{"compound": "Rh3AsP", "space_group": "I212121", "method": "r²SCAN", "remark": "doubtful: the cell and its end members may not have kept one structure", "energy of mixing from Rh3P2 and Rh3As2 in the P-4m2 structure [meV/atom]": 1.934}